Relaxed structures from a DFT study of SiH3 adsorbed on Mo(321) precovered with 3.0 (CH3)3CN per nm²

They can include metastable forms and reference structures, such as a clean host or a free molecule. Learned potentials proposed many of the starting structures, and made any amorphous part.

A slab (C20H48Mo99N5Si), relaxed in rev-vdW-DF2 with the first 45 atoms held:
173
Lattice="13.6343 0 0 -5.9991 12.2436 0 0 0 25" pbc="T T F"
Mo 0 0 6
Mo 2.363 1.36 6
Mo 4.727 2.721 6
Mo 7.09 4.081 6
Mo 9.453 5.442 6
Mo -1.818 6.802 6
Mo 0.545 8.162 6
Mo 2.909 9.523 6
Mo 5.272 10.883 6
Mo 9.271 0.291 6.841
Mo 11.635 1.652 6.841
Mo 0.364 3.012 6.841
Mo 2.727 4.373 6.841
Mo 5.09 5.733 6.841
Mo 7.453 7.093 6.841
Mo -3.818 8.454 6.841
Mo -1.454 9.814 6.841
Mo 0.909 11.175 6.841
Mo 4.908 0.583 7.683
Mo 7.272 1.943 7.683
Mo 9.635 3.304 7.683
Mo -1.636 4.664 7.683
Mo 0.727 6.025 7.683
Mo 3.09 7.385 7.683
Mo 5.454 8.745 7.683
Mo 7.817 10.106 7.683
Mo -3.454 11.466 7.683
Mo 0.545 0.875 8.525
Mo 2.909 2.235 8.525
Mo 5.272 3.595 8.525
Mo 7.635 4.956 8.525
Mo 9.998 6.316 8.525
Mo -1.272 7.677 8.525
Mo 1.091 9.037 8.525
Mo 3.454 10.397 8.525
Mo 5.817 11.758 8.525
Mo 9.817 1.166 9.366
Mo 12.18 2.526 9.366
Mo 0.909 3.887 9.366
Mo 3.272 5.247 9.366
Mo 5.636 6.608 9.366
Mo 7.999 7.968 9.366
Mo -3.272 9.328 9.366
Mo -0.909 10.689 9.366
Mo 1.454 12.049 9.366
Mo 3.091 0.11 10.215
Mo 5.452 1.471 10.201
Mo 7.826 2.832 10.223
Mo 10.186 4.191 10.197
Mo -1.068 5.559 10.22
Mo 1.289 6.917 10.219
Mo 3.636 8.265 10.239
Mo 5.998 9.64 10.219
Mo -5.279 10.984 10.214
Mo 1.118 1.771 11.025
Mo 5.857 4.497 11.042
Mo -3.061 7.221 11.04
Mo 12.376 0.402 11.082
Mo 3.468 3.137 11.063
Mo 8.194 5.843 11.069
Mo -0.706 8.587 11.077
Mo 1.671 9.937 11.096
Mo 4.025 11.297 11.071
Mo 8.014 0.698 11.888
Mo 10.368 2.054 11.92
Mo -0.884 3.397 11.865
Mo 1.48 4.789 11.912
Mo 3.857 6.134 11.902
Mo 6.211 7.501 11.918
Mo 8.562 8.848 11.863
Mo -2.749 10.242 11.902
Mo -0.344 11.593 11.903
Mo 5.999 2.374 12.743
Mo 10.73 5.055 12.693
Mo -4.701 11.872 12.748
Mo 3.63 1.016 12.752
Mo 8.363 3.705 12.779
Mo -0.487 6.399 12.768
Mo 4.289 9.151 12.78
Mo 6.591 10.54 12.789
Mo 1.846 7.843 12.886
Mo 12.956 1.289 13.441
Mo 1.614 2.606 13.545
Mo 4.067 3.979 13.469
Mo 8.771 6.719 13.48
Mo -2.509 8.039 13.53
Mo -0.287 9.466 13.531
Mo 2.194 10.744 13.53
Mo 6.373 5.342 13.584
Mo 4.496 12.13 13.603
Mo 6.107 0.196 14.219
Mo 8.378 1.485 14.245
Mo 2.097 5.527 14.243
Mo 10.915 2.836 14.257
Mo -0.445 4.247 14.326
Mo 4.325 6.909 14.291
Mo 6.847 8.295 14.253
Mo -2.225 11.091 14.331
Mo -4.575 9.706 14.357
N 1.428 9.087 14.593
Si -2.388 5.858 15.009
N 10.144 1.214 15.302
N 1.397 3.817 15.279
N 6.101 6.626 15.341
H -2.068 7.515 15.255
H -0.997 5.172 15.81
N -3.418 10.461 15.8
H 3.282 1.876 15.968
H 3.899 3.543 16.048
H 1.318 6.743 16.058
C 1.529 8.905 16.067
H 3.596 9.653 16.082
H 8.257 5.188 16.163
H -0.226 7.62 16.19
H 3.429 7.867 16.16
H 10.573 5.736 16.349
H 12.5 0.547 16.419
H 0.904 1.397 16.376
H 1.204 11.043 16.419
H 8.546 6.927 16.452
C 0.825 7.627 16.508
C 2.991 8.837 16.503
H -0.259 10.039 16.52
H 5.443 11.371 16.511
C 3.243 2.809 16.552
C 1.811 3.35 16.633
H 5.993 4.188 16.594
C 6.485 6.301 16.744
C 10.405 1.026 16.757
C 7.99 6.042 16.808
C 0.814 10.072 16.768
C 11.629 0.126 16.94
H 11.452 2.952 16.897
H 3.051 11.603 17.031
C 0.879 2.23 17.098
H 8.276 0.954 17.246
H -0.153 2.6 17.169
C 5.748 5.054 17.23
H 4.661 5.215 17.195
H 6.539 8.426 17.247
H 9.716 3.022 17.305
H -3.567 8.228 17.329
H 8.074 9.806 17.263
C -3.472 10.408 17.268
C 9.196 0.37 17.426
C 10.627 2.409 17.394
H 2.443 5.306 17.366
H -1.917 8.878 17.419
H -5.313 11.562 17.397
H 3.008 0.265 17.552
H 3.664 2.621 17.554
C 1.738 4.505 17.637
H 0.883 7.503 17.601
H 3.078 8.837 17.601
H -1.567 11.444 17.557
H 0.722 4.927 17.661
C 6.126 7.488 17.652
H 5.037 7.603 17.735
C -2.954 9.04 17.745
C -4.929 10.585 17.717
H 8.318 5.821 17.837
H 0.928 10.014 17.862
C -2.616 11.53 17.874
H 11.878 0.009 18.008
H 1.184 1.851 18.086
H 6.03 4.817 18.269
H 9.35 0.3 18.515
H 10.883 2.316 18.462
H 1.996 4.148 18.646
H 6.535 7.34 18.663
H -2.989 8.982 18.845
H -5.018 10.509 18.813
H -2.648 11.487 18.975

A slab (C20H48Mo99N5Si), relaxed in rev-vdW-DF2 with the first 45 atoms held:
173
Lattice="13.6343 0 0 -5.9991 12.2436 0 0 0 25" pbc="T T F"
Mo 0 0 6
Mo 2.363 1.36 6
Mo 4.727 2.721 6
Mo 7.09 4.081 6
Mo 9.453 5.442 6
Mo -1.818 6.802 6
Mo 0.545 8.162 6
Mo 2.909 9.523 6
Mo 5.272 10.883 6
Mo 9.271 0.291 6.841
Mo 11.635 1.652 6.841
Mo 0.364 3.012 6.841
Mo 2.727 4.373 6.841
Mo 5.09 5.733 6.841
Mo 7.453 7.093 6.841
Mo -3.818 8.454 6.841
Mo -1.454 9.814 6.841
Mo 0.909 11.175 6.841
Mo 4.908 0.583 7.683
Mo 7.272 1.943 7.683
Mo 9.635 3.304 7.683
Mo -1.636 4.664 7.683
Mo 0.727 6.025 7.683
Mo 3.09 7.385 7.683
Mo 5.454 8.745 7.683
Mo 7.817 10.106 7.683
Mo -3.454 11.466 7.683
Mo 0.545 0.875 8.525
Mo 2.909 2.235 8.525
Mo 5.272 3.595 8.525
Mo 7.635 4.956 8.525
Mo 9.998 6.316 8.525
Mo -1.272 7.677 8.525
Mo 1.091 9.037 8.525
Mo 3.454 10.397 8.525
Mo 5.817 11.758 8.525
Mo 9.817 1.166 9.366
Mo 12.18 2.526 9.366
Mo 0.909 3.887 9.366
Mo 3.272 5.247 9.366
Mo 5.636 6.608 9.366
Mo 7.999 7.968 9.366
Mo -3.272 9.328 9.366
Mo -0.909 10.689 9.366
Mo 1.454 12.049 9.366
Mo 3.094 0.104 10.239
Mo 5.453 1.478 10.222
Mo 7.811 2.821 10.218
Mo 10.18 4.191 10.217
Mo -1.095 5.552 10.201
Mo 1.281 6.912 10.22
Mo 3.643 8.272 10.192
Mo 6.022 9.641 10.217
Mo -5.257 10.998 10.215
Mo 8.208 5.853 11.03
Mo -0.689 8.58 11.04
Mo 4.034 11.307 11.038
Mo 12.385 0.425 11.079
Mo 1.129 1.774 11.098
Mo 3.482 3.135 11.084
Mo 5.832 4.484 11.086
Mo -3.078 7.218 11.062
Mo 1.649 9.927 11.064
Mo 8.016 0.69 11.864
Mo 10.344 2.076 11.91
Mo -0.888 3.426 11.905
Mo 1.465 4.779 11.878
Mo 3.824 6.133 11.921
Mo 6.208 7.482 11.865
Mo 8.567 8.869 11.906
Mo -2.684 10.218 11.893
Mo -0.334 11.578 11.926
Mo -0.547 6.456 12.733
Mo 4.186 9.136 12.681
Mo 3.752 0.989 12.79
Mo 6.048 2.376 12.806
Mo 8.386 3.709 12.752
Mo 10.72 5.098 12.764
Mo 1.82 7.786 12.756
Mo 6.601 10.485 12.77
Mo -4.695 11.917 12.86
Mo 6.405 5.371 13.442
Mo 12.818 1.297 13.548
Mo 1.65 2.584 13.541
Mo 8.702 6.684 13.55
Mo -2.478 8.065 13.455
Mo 2.223 10.804 13.462
Mo 4.585 12.116 13.53
Mo 3.945 3.974 13.626
Mo -0.175 9.422 13.586
Mo -0.447 4.267 14.213
Mo 1.83 5.564 14.231
Mo -4.458 9.593 14.228
Mo 6.309 0.119 14.274
Mo 10.87 2.92 14.337
Mo 4.367 6.915 14.254
Mo 6.631 8.336 14.323
Mo -2.222 10.997 14.305
Mo 8.515 1.542 14.361
N 0.928 0.897 14.578
Si 4.647 9.923 15.005
N 8.475 7.922 15.284
H 4.938 11.56 15.281
N 3.55 5.387 15.35
N -0.43 10.686 15.357
N 9.668 2.313 15.802
H 6.019 9.255 15.803
H 3.264 0.75 15.894
C 1.081 0.654 16.037
H -2.853 6.622 16.012
H 1.153 8.52 16.049
H 7.767 10.935 15.97
H -3.461 11.292 16.048
H 8.664 5.352 16.194
H 12.659 0.024 16.313
H 3.899 9.757 16.308
C 2.478 0.131 16.367
H -0.554 8.128 16.366
H 1.666 2.685 16.477
H -2.783 8.345 16.481
H 2.055 10.83 16.467
C 7.674 11.893 16.516
H -0.095 2.408 16.56
C 8.87 7.47 16.646
H 3.85 3.066 16.707
H 5.394 3.942 16.744
C -3.236 7.371 16.729
C 0.299 8.728 16.717
C -0.023 10.229 16.722
C 0.892 1.972 16.794
C 3.648 5.234 16.828
H 7.182 6.107 16.815
C 8.274 6.088 16.918
H 1.576 4.508 16.975
H 5.407 6.525 16.967
C 4.373 3.925 17.157
H 1.772 6.257 17.248
H 3.863 7.369 17.24
C 1.224 10.993 17.169
H 1.016 12.074 17.215
C 9.639 2.332 17.269
H 7.843 3.574 17.343
H 9.474 0.156 17.39
H 7.52 1.832 17.368
H 10.366 4.393 17.374
C 2.229 5.269 17.422
C 4.411 6.429 17.42
H 2.651 0.109 17.453
H 11.136 0.771 17.523
H 11.636 3.157 17.528
H 8.849 9.453 17.549
H -2.081 10.031 17.452
H 7.28 8.61 17.614
H 7.779 11.697 17.595
C 8.2 2.615 17.737
H -2.906 7.082 17.741
H 0.567 8.393 17.733
C 8.369 8.473 17.692
C -1.138 10.52 17.734
C 10.092 0.963 17.805
C 10.599 3.409 17.8
H -1.308 11.603 17.811
H 0.969 1.823 17.883
H 8.525 5.752 17.936
H 4.436 3.77 18.246
H 1.552 10.664 18.17
H 2.257 5.098 18.511
H 4.538 6.311 18.509
H 8.61 8.118 18.706
H -0.847 10.148 18.73
H 8.141 2.636 18.838
H 10.017 0.939 18.904
H 10.54 3.477 18.898

A slab (C20H48Mo99N5Si), relaxed in rev-vdW-DF2 with the first 45 atoms held:
173
Lattice="13.6343 0 0 -5.9991 12.2436 0 0 0 25" pbc="T T F"
Mo 0 0 6
Mo 2.363 1.36 6
Mo 4.727 2.721 6
Mo 7.09 4.081 6
Mo 9.453 5.442 6
Mo -1.818 6.802 6
Mo 0.545 8.162 6
Mo 2.909 9.523 6
Mo 5.272 10.883 6
Mo 9.271 0.291 6.841
Mo 11.635 1.652 6.841
Mo 0.364 3.012 6.841
Mo 2.727 4.373 6.841
Mo 5.09 5.733 6.841
Mo 7.453 7.093 6.841
Mo -3.818 8.454 6.841
Mo -1.454 9.814 6.841
Mo 0.909 11.175 6.841
Mo 4.908 0.583 7.683
Mo 7.272 1.943 7.683
Mo 9.635 3.304 7.683
Mo -1.636 4.664 7.683
Mo 0.727 6.025 7.683
Mo 3.09 7.385 7.683
Mo 5.454 8.745 7.683
Mo 7.817 10.106 7.683
Mo -3.454 11.466 7.683
Mo 0.545 0.875 8.525
Mo 2.909 2.235 8.525
Mo 5.272 3.595 8.525
Mo 7.635 4.956 8.525
Mo 9.998 6.316 8.525
Mo -1.272 7.677 8.525
Mo 1.091 9.037 8.525
Mo 3.454 10.397 8.525
Mo 5.817 11.758 8.525
Mo 9.817 1.166 9.366
Mo 12.18 2.526 9.366
Mo 0.909 3.887 9.366
Mo 3.272 5.247 9.366
Mo 5.636 6.608 9.366
Mo 7.999 7.968 9.366
Mo -3.272 9.328 9.366
Mo -0.909 10.689 9.366
Mo 1.454 12.049 9.366
Mo 3.091 0.109 10.217
Mo 5.45 1.47 10.199
Mo 7.826 2.833 10.22
Mo 10.188 4.191 10.197
Mo -1.068 5.559 10.22
Mo 1.288 6.917 10.215
Mo 3.638 8.267 10.235
Mo 5.999 9.641 10.219
Mo -5.277 10.983 10.215
Mo 1.118 1.77 11.024
Mo 5.854 4.497 11.038
Mo -3.057 7.222 11.04
Mo 12.375 0.403 11.084
Mo 3.465 3.137 11.06
Mo 8.195 5.844 11.07
Mo -0.704 8.588 11.079
Mo 1.673 9.938 11.098
Mo 4.026 11.301 11.079
Mo 8.009 0.7 11.88
Mo 10.367 2.055 11.926
Mo -0.88 3.399 11.865
Mo 1.481 4.788 11.905
Mo 3.862 6.138 11.893
Mo 6.211 7.5 11.918
Mo 8.563 8.847 11.861
Mo -2.744 10.238 11.91
Mo -0.344 11.588 11.906
Mo 5.992 2.381 12.734
Mo 10.733 5.052 12.698
Mo -4.702 11.872 12.747
Mo 3.629 1.013 12.756
Mo 8.36 3.71 12.768
Mo -0.485 6.401 12.772
Mo 4.294 9.156 12.782
Mo 6.592 10.547 12.796
Mo 1.848 7.839 12.861
Mo 12.952 1.292 13.44
Mo 1.617 2.599 13.545
Mo 4.072 3.985 13.47
Mo 8.777 6.721 13.48
Mo -2.5 8.038 13.531
Mo 2.196 10.746 13.538
Mo 6.364 5.348 13.591
Mo -0.269 9.462 13.554
Mo 4.487 12.138 13.627
Mo 6.092 0.186 14.211
Mo 8.36 1.495 14.228
Mo 2.09 5.514 14.218
Mo 10.916 2.834 14.261
Mo -0.434 4.25 14.329
Mo 4.325 6.938 14.297
Mo 6.853 8.304 14.25
Mo -2.222 11.082 14.343
Mo -4.576 9.706 14.353
N 1.478 9.062 14.584
Si -2.374 5.856 15.011
N 10.081 1.273 15.327
N 1.411 3.818 15.274
N 6.121 6.618 15.333
H -2.085 7.508 15.263
H -0.994 5.142 15.822
N -3.435 10.473 15.801
H 3.827 8.899 15.886
H 3.359 1.959 15.961
H 3.952 3.642 15.964
H 0.629 6.902 15.99
H 3.085 7.202 16.03
C 1.645 8.829 16.044
H 8.167 5 16.154
H 8.626 6.72 16.306
H 10.592 5.722 16.351
H -0.419 8.271 16.386
C 3.04 8.282 16.361
H 2.27 10.858 16.444
H 0.888 1.509 16.459
C 3.325 2.91 16.514
C 0.586 7.854 16.548
C 1.887 3.427 16.63
H 0.508 10.605 16.575
H 5.867 4.265 16.745
C 8.01 5.916 16.748
C 6.539 6.326 16.734
H 4.374 11.22 16.733
C 10.184 1.149 16.807
H 11.949 2.41 16.825
C 1.495 10.159 16.789
H 5.922 12.089 16.756
H 8.109 0.445 17.028
H 6.922 8.432 17.125
H 8.321 2.208 17.192
C 1.014 2.311 17.204
H 10.434 3.289 17.172
H 2.472 5.448 17.216
C 4.9 12.085 17.165
C 10.981 2.345 17.341
C 5.707 5.188 17.323
H 4.636 5.432 17.301
H 7.971 10.158 17.267
C -3.508 10.462 17.267
H -5.178 11.862 17.344
C 8.774 1.227 17.417
H -3.906 8.319 17.363
H 3.22 8.25 17.447
H 3.321 0.224 17.474
H 0.027 2.703 17.476
H 3.787 2.767 17.505
H -2.183 8.741 17.478
C 1.819 4.635 17.571
H 0.788 5.016 17.624
H 0.722 7.644 17.621
C 6.364 7.596 17.58
H 5.308 7.888 17.649
H -1.467 11.163 17.568
C -4.93 10.855 17.7
H 8.371 5.74 17.775
C -3.195 9.046 17.779
H 1.597 10.022 17.878
C -2.491 11.453 17.852
H 1.474 1.887 18.111
H 4.958 11.953 18.258
H 11.17 2.25 18.424
H 5.999 5 18.369
H 8.821 1.123 18.513
H 2.145 4.354 18.585
H 6.751 7.444 18.6
H -5.029 10.829 18.797
H -3.259 9.013 18.879
H -2.553 11.471 18.952

A slab (C20H45Mo99N5), relaxed in rev-vdW-DF2 with the first 45 atoms held:
169
Lattice="13.6343 0 0 -5.9991 12.2436 0 0 0 25" pbc="T T F"
Mo 0 0 6
Mo 2.363 1.36 6
Mo 4.727 2.721 6
Mo 7.09 4.081 6
Mo 9.453 5.442 6
Mo -1.818 6.802 6
Mo 0.545 8.162 6
Mo 2.909 9.523 6
Mo 5.272 10.883 6
Mo 9.271 0.291 6.841
Mo 11.635 1.652 6.841
Mo 0.364 3.012 6.841
Mo 2.727 4.373 6.841
Mo 5.09 5.733 6.841
Mo 7.453 7.093 6.841
Mo -3.818 8.454 6.841
Mo -1.454 9.814 6.841
Mo 0.909 11.175 6.841
Mo 4.908 0.583 7.683
Mo 7.272 1.943 7.683
Mo 9.635 3.304 7.683
Mo -1.636 4.664 7.683
Mo 0.727 6.025 7.683
Mo 3.09 7.385 7.683
Mo 5.454 8.745 7.683
Mo 7.817 10.106 7.683
Mo -3.454 11.466 7.683
Mo 0.545 0.875 8.525
Mo 2.909 2.235 8.525
Mo 5.272 3.595 8.525
Mo 7.635 4.956 8.525
Mo 9.998 6.316 8.525
Mo -1.272 7.677 8.525
Mo 1.091 9.037 8.525
Mo 3.454 10.397 8.525
Mo 5.817 11.758 8.525
Mo 9.817 1.166 9.366
Mo 12.18 2.526 9.366
Mo 0.909 3.887 9.366
Mo 3.272 5.247 9.366
Mo 5.636 6.608 9.366
Mo 7.999 7.968 9.366
Mo -3.272 9.328 9.366
Mo -0.909 10.689 9.366
Mo 1.454 12.049 9.366
Mo 3.095 0.115 10.212
Mo 5.452 1.471 10.201
Mo 7.825 2.83 10.222
Mo 10.191 4.198 10.22
Mo -1.069 5.563 10.229
Mo 1.291 6.918 10.218
Mo 3.636 8.264 10.238
Mo 5.994 9.641 10.217
Mo -5.276 10.989 10.211
Mo 1.12 1.778 11.03
Mo 5.86 4.492 11.039
Mo 12.379 0.399 11.08
Mo 3.472 3.136 11.063
Mo 8.199 5.84 11.069
Mo -3.056 7.226 11.069
Mo -0.696 8.578 11.067
Mo 1.67 9.937 11.097
Mo 4.022 11.293 11.073
Mo 8.012 0.698 11.888
Mo 10.372 2.05 11.911
Mo -0.889 3.406 11.897
Mo 1.474 4.801 11.911
Mo 3.859 6.133 11.902
Mo 6.204 7.497 11.915
Mo 8.54 8.85 11.85
Mo -2.75 10.236 11.899
Mo -0.341 11.596 11.9
Mo 6.013 2.378 12.746
Mo -4.7 11.867 12.742
Mo 3.633 1.018 12.754
Mo 8.389 3.712 12.788
Mo 10.75 5.094 12.758
Mo -0.513 6.399 12.787
Mo 4.283 9.144 12.789
Mo 6.584 10.538 12.785
Mo 1.85 7.832 12.875
Mo 12.961 1.244 13.443
Mo 1.618 2.61 13.536
Mo 4.066 3.979 13.464
Mo 8.786 6.725 13.467
Mo -2.554 8.074 13.461
Mo -0.301 9.448 13.518
Mo 2.178 10.729 13.542
Mo 6.383 5.339 13.575
Mo 4.487 12.114 13.595
Mo 6.116 0.192 14.223
Mo 10.939 2.825 14.22
Mo 2.082 5.516 14.24
Mo 6.84 8.309 14.238
Mo 8.382 1.47 14.252
Mo -0.458 4.171 14.273
Mo 4.335 6.901 14.298
Mo -2.213 11.087 14.319
Mo -4.567 9.698 14.35
N 1.411 9.059 14.586
N 10.152 1.205 15.298
N 1.359 3.852 15.301
N 6.152 6.599 15.312
N -3.394 10.436 15.791
H 3.297 1.943 15.943
H 3.887 3.622 16.047
H 1.048 6.68 15.992
H 8.348 5.113 16.08
H -0.399 7.694 16.068
C 1.469 8.824 16.055
H 3.589 9.393 16.126
H 3.264 7.611 16.156
H 8.669 6.86 16.283
H 12.542 0.606 16.357
H 0.926 1.422 16.401
C 0.634 7.605 16.441
H 1.319 10.971 16.446
C 3.248 2.866 16.542
C 2.914 8.615 16.514
H -0.218 10.09 16.529
H 5.547 11.386 16.455
C 1.808 3.385 16.643
H 6.067 4.168 16.563
C 10.435 0.993 16.743
C 8.115 5.997 16.698
C 6.604 6.274 16.694
C 0.852 10.031 16.779
C 11.7 0.143 16.892
H 11.403 2.953 16.918
H 3.175 11.498 16.989
C 0.903 2.251 17.126
H -0.135 2.601 17.222
C 5.875 5.034 17.217
H 4.79 5.214 17.247
H 6.738 8.39 17.201
H 8.32 0.8 17.258
H 9.67 2.946 17.34
H -3.579 8.241 17.348
H 8.086 9.862 17.262
C -3.446 10.415 17.259
C 9.271 0.261 17.412
C 10.605 2.368 17.412
H 2.416 5.36 17.351
H -1.916 8.866 17.425
H -5.258 11.612 17.373
H 3.076 0.268 17.496
H 3.68 2.669 17.537
H 0.626 7.465 17.534
H -1.521 11.419 17.539
C 1.742 4.541 17.649
C 6.287 7.469 17.604
H 2.984 8.578 17.613
H 0.718 4.94 17.713
H 8.484 5.816 17.721
H 5.201 7.626 17.675
C -4.898 10.63 17.707
C -2.949 9.046 17.753
C -2.571 11.533 17.845
H 0.959 9.944 17.872
H 11.978 0.027 17.953
H 1.235 1.873 18.107
H 6.214 4.787 18.236
H 9.443 0.169 18.497
H 10.871 2.262 18.476
H 2.044 4.194 18.649
H 6.682 7.308 18.62
H -4.989 10.572 18.804
H -2.98 8.999 18.854
H -2.613 11.519 18.946
